Q: What does rVV10 give for monoclinic Ga2Al2TeSe5 (space group Cm, no. 8)?
A: The formation energy is -0.59 eV/atom.

Q: What does RPA@r2SCAN give for monoclinic Hf4AsPTe4 (space group C2/m, no. 12)?
A: The formation energy is -1.03 eV/atom.

Task: estimate the DFT-LDA result for cubic MnRhPtAl (space group F-43m, no. 216).
Answer: formation energy -0.62 eV/atom

Q: What does HSE06 hybrid DFT give for tetragonal LaRu2SiAs (space group I4mm, no. 107)?
A: The formation energy is -1.06 eV/atom.

Task: estimate the r2SCAN+SOC result for Nb3V3Ir2 (space group R32).
Answer: formation energy -0.49 eV/atom

Task: estimate the SevenNet-0 (machine-learned potential) result for cubic BaRuIn3 (space group Pm-3m, no. 221).
Answer: formation energy -0.30 eV/atom

Q: What does r2SCAN meta-GGA give for monoclinic PdNb2S4Se2 (space group C2/m, no. 12) (remark: doubtful: it includes the strain energy of another functional's geometry)?
A: The formation energy is -0.93 eV/atom.

Q: What does WC give for monoclinic Ga2AlB3N2As4 (space group Cm, no. 8) (remark: doubtful: it includes the strain energy of another functional's geometry)?
A: The formation energy is -0.20 eV/atom.

Q: What does r2SCAN meta-GGA give for tetragonal RbKAu4P2 (space group I-4, no. 82)?
A: The formation energy is -0.44 eV/atom.

Q: What does HSE06 hybrid DFT give for rhombohedral In2Al3As3Bi2 (space group R3m, no. 160)?
A: The formation energy is -0.22 eV/atom.

Task: estimate the optB88-vdW result for Li2Ba2ZrS5 (space group C2/m) (remark: doubtful: it includes the strain energy of another functional's geometry).
Answer: formation energy -1.99 eV/atom

Q: What does MACE-MPA-0 (machine-learned potential) give for orthorhombic Ni2AgSn (space group Cmcm, no. 63)?
A: The formation energy is -0.05 eV/atom.

Task: estimate the HSE06 hybrid DFT result for tetragonal Ba4AsP (space group P4/mmm, no. 123).
Answer: formation energy -0.98 eV/atom

Q: What does BEEF-vdW give for orthorhombic Y2PtAg (space group Amm2, no. 38)?
A: The formation energy is -0.76 eV/atom.

Q: What does optPBE-vdW give for trigonal RbMgInBr6 (space group P312, no. 149)?
A: The formation energy is -1.56 eV/atom.

Q: What does r2SCAN meta-GGA give for In4P3Sb (space group R3m)?
A: The formation energy is -0.30 eV/atom.

Task: estimate the HSE06 hybrid DFT result for Al2NP (space group P-4m2).
Answer: formation energy -0.86 eV/atom

Q: What does r2SCAN+rVV10 give for Cd2Si2BiAs3 (space group C2)?
A: The formation energy is -0.05 eV/atom.

Q: What does SOGGA give for orthorhombic WAlSe4 (space group Cmmm, no. 65)?
A: The formation energy is -0.26 eV/atom.

Task: estimate the MACE-MPA-0 (machine-learned potential) result for orthorhombic CsVTe3 (space group C222_1, no. 20) (remark: doubtful: it relaxed to a cell whose proportions differ from the given one's by over 8%).
Answer: formation energy -0.61 eV/atom

Q: What does r2SCAN+rVV10 give for rhombohedral Pb5S2Se2Te (space group R3m, no. 160)?
A: The formation energy is -0.65 eV/atom.

Q: What does MS2 give for InAl3Sb4 (space group I-42m) (remark: doubtful: it includes the strain energy of another functional's geometry)?
A: The formation energy is -0.18 eV/atom.

Q: What does DFT (PBEsol) give for Ca5Se4Te (space group Immm)?
A: The formation energy is -1.96 eV/atom.

Task: estimate the vdW-DF-cx result for RbCuS (space group P63/mmc).
Answer: formation energy -0.85 eV/atom

Task: estimate the PET-MAD-S 1.6 (machine-learned potential) result for tetragonal Ga5P2AsSb2 (space group I-4m2, no. 119).
Answer: formation energy -0.34 eV/atom

Q: What does r2SCAN meta-GGA give for monoclinic Sn2Si3Ge3 (space group Cm, no. 8)?
A: The formation energy is 0.12 eV/atom.

Task: estimate the r2SCAN meta-GGA result for trigonal ScAl2Si2 (space group P-3m1, no. 164).
Answer: formation energy -0.33 eV/atom

Q: What does DFT (PBEsol) give for cubic ScAuGe (space group F-43m, no. 216)?
A: The formation energy is -0.75 eV/atom.

Q: What does MS2 give for ScCu4In (space group F-43m)?
A: The formation energy is -0.31 eV/atom.

Task: estimate the PET-OMAD-S (machine-learned potential) result for tetragonal BaMg4Ga2Al (space group P4/mmm, no. 123).
Answer: formation energy -0.17 eV/atom

Q: What does DFT (PBEsol) give for tetragonal VTaSi (space group P4/nmm, no. 129)?
A: The formation energy is -0.22 eV/atom.

Task: estimate the optB88-vdW result for Hf3TiN4 (space group I4/mmm) (remark: doubtful: it includes the strain energy of another functional's geometry).
Answer: formation energy -2.07 eV/atom